formula & symmetry & method & K$_{0}$ [GPa] \\
\hline
Zn$_{5}$Au$_{2}$Mn & I4/mmm & r²SCAN & 107 \\